Calculated properties

| compound | system | theory | remark | total energy of the corresponding bulk phase relative to the bulk m-phase (P21/c) [meV per cation] |
|---|---|---|---|---|
| a free-standing (101) film of 8 cation layers cut from polar orthorhombic (Pca21) HfO2 | polar axis c, with 1 NH3 taken up on each face per 36 Å² cell | LDA on r²SCAN+rVV10 geometries | not checked against measurements | 48.6 |